An In atom (bonded to 6 O; 3.46 Å from the defect) at interstitial H (charge -1; as H on metal; nearest metals Zn at 1.7 Å, Zn at 1.7 Å, Zn at 2.4 Å, Zn at 2.5 Å and Zn at 3.0 Å) in amorphous InGaZnO₄ generated with a cooling rate of 270 K/ps was studied in HSE06 on r2SCAN geometries (remark: such values missed their lab check, which had only other elements; a learned potential made the glass; usually not the lowest form at this charge), where its quadrupole coupling C_Q of ¹¹⁵In equals -213 MHz.